Computed values

At the optB88-vdW level, ordered MoSe0.25Te1.75 (space group Pm) (uniaxial [100] strain of +1%, laterally clamped) shows a density of states within about 0.4 eV of the Fermi energy of 0.382 states/eV per atom.